Ba3O7Ti2 [I4/mmm] by vdW-DF-C09 (remark: doubtful) => hole mass (harmonic mean over directions) 1.341 m_e
NaRbS2Zn [P3m1] by BEEF-vdW (remark: doubtful) => hole mass (harmonic mean over directions) 1.605 m_e
Al4AsInPSb3 [Cm] by r2SCAN meta-GGA (remark: doubtful) => hole mass (harmonic mean over directions) 0.223 m_e
FO4Sc2Tl [C2/m] by DFT (PBEsol) => hole mass (harmonic mean over directions) 1.446 m_e, shear modulus (Hill average) 45.47 GPa, Young's modulus (Hill average) 124.0 GPa, Poisson's ratio (Hill average) 0.363, longitudinal speed of sound in a polycrystal 5.534 km/s
NaCd2ScSe3S [Cm] by DFT (PBEsol) => hole mass (harmonic mean over directions) 0.905 m_e, shear modulus (Hill average) 9.04 GPa, Young's modulus (Hill average) 25.32 GPa, Poisson's ratio (Hill average) 0.400, longitudinal speed of sound in a polycrystal 3.599 km/s
HRbSn [Ama2] by r2SCAN meta-GGA => hole mass (harmonic mean over directions) 0.713 m_e, shear modulus (Hill average) 7.97 GPa, Young's modulus (Hill average) 20.26 GPa, Poisson's ratio (Hill average) 0.271, longitudinal speed of sound in a polycrystal 2.624 km/s
AlGaSSeTe [P1] by DFT-LDA => hole mass (harmonic mean over directions) 0.403 m_e, energy of mixing from GaAlSSe2 and GaAlSTe2 in the Cc structure 8.558 meV/atom
HgTe4Zn3 [Cm] by WC => hole mass (harmonic mean over directions) 0.199 m_e
CdMg2S3SeZn [Cm] by DFT (PBEsol) (remark: doubtful) => hole mass (harmonic mean over directions) 0.536 m_e
Li4BrCl3 [Amm2] by r2SCAN meta-GGA (remark: doubtful) => hole mass (harmonic mean over directions) 1.549 m_e
Br5ClCsInZn [P1] by r2SCAN meta-GGA (remark: doubtful) => hole mass (harmonic mean over directions) 1.882 m_e
BaPdS2O6 [C2/c] by DFT (PBEsol) => hole mass (harmonic mean over directions) 1.750 m_e, shear modulus (Hill average) 14.32 GPa, Young's modulus (Hill average) 38.28 GPa, Poisson's ratio (Hill average) 0.336, longitudinal speed of sound in a polycrystal 3.731 km/s
CdMgSe3Zn [P1] by r²SCAN+rVV10 => hole mass (harmonic mean over directions) 0.362 m_e, energy of mixing from Mg2ZnSe3 and Cd2ZnSe3 in the Cc structure 0.358 meV/atom
InNa3O6Tl2 [C2/m] by r²SCAN+D3(BJ)-ATM => hole mass (harmonic mean over directions) 1.307 m_e
BaIO6Tl [P312] by OFR2 (remark: doubtful) => hole mass (harmonic mean over directions) 5.442 m_e
CuMg2AlTe4 [I-42m] by r2SCAN meta-GGA => hole mass (harmonic mean over directions) 0.565 m_e, highest zone-centre vibration of the computed cell 303.1 cm⁻¹
BaMg2P4Sr3 [Cm] by DFT (PBEsol) => hole mass (harmonic mean over directions) 0.515 m_e, shear modulus (Hill average) 27.32 GPa, Young's modulus (Hill average) 68.19 GPa, highest zone-centre vibration of the computed cell 319.4 cm⁻¹, energy of mixing from Ba2MgP2 and Sr2MgP2 in the Cmc21 structure 15.18 meV/atom, Poisson's ratio (Hill average) 0.248
DyO8V2Y [I-4m2] by PBEsol+U (remark: doubtful) => hole mass (harmonic mean over directions) 3.966 m_e
CuS2Y [P3m1] by r2SCAN meta-GGA => hole mass (harmonic mean over directions) 0.544 m_e
Cs4NaLi3Se4 [I-42m] by r2SCAN meta-GGA => hole mass (harmonic mean over directions) 1.087 m_e, highest zone-centre vibration of the computed cell 321.4 cm⁻¹, energy of mixing from CsNaSe and CsLiSe in the P4/nmm structure 9.880 meV/atom
Ga2Te5 [C2/m] by DFT-LDA (remark: doubtful: the gap is so narrow that the bands may be inverted) => hole mass (harmonic mean over directions) 0.230 m_e
At3BrHf4N4 [Fmm2] by rVV10 (remark: doubtful) => hole mass (harmonic mean over directions) 0.444 m_e
Al2AsSb [P-4m2] by WC => hole mass (harmonic mean over directions) 0.184 m_e
Li3Au3HF5 [Cm] by r2SCAN meta-GGA (remark: doubtful) => hole mass (harmonic mean over directions) 1.831 m_e
AsCa2F [Pmmn] by DFT (PBEsol) => hole mass (harmonic mean over directions) 0.303 m_e, shear modulus (Hill average) 31.22 GPa, Young's modulus (Hill average) 78.67 GPa, Poisson's ratio (Hill average) 0.260, longitudinal speed of sound in a polycrystal 5.388 km/s
GaBP2 [R3m] by r²SCAN+D3(BJ) => hole mass (harmonic mean over directions) 0.259 m_e
CaZnW2O8 [I-4] by r2SCAN meta-GGA (remark: doubtful) => hole mass (harmonic mean over directions) 2.053 m_e
Ba2AuN [R3m] by rMGGAC => hole mass (harmonic mean over directions) 1.020 m_e
AlBrO4Sb2 [P4/mmm] by TASK => hole mass (harmonic mean over directions) 0.671 m_e, median energy of the optical transitions 7.119 eV
SrCaMg4P2As2 [Cm] by DFT (PBEsol) => hole mass (harmonic mean over directions) 0.319 m_e, shear modulus (Hill average) 39.90 GPa, Young's modulus (Hill average) 96.40 GPa, highest zone-centre vibration of the computed cell 336.2 cm⁻¹, energy of mixing from CaMg2PAs and SrMg2PAs in the P3m1 structure 5.094 meV/atom, Poisson's ratio (Hill average) 0.208
Cs3O2S2V [Imm2] by PBEsol+U => hole mass (harmonic mean over directions) 2.944 m_e
Al2P2Sr [R-3m] by r²SCAN+SOC => hole mass (harmonic mean over directions) 0.216 m_e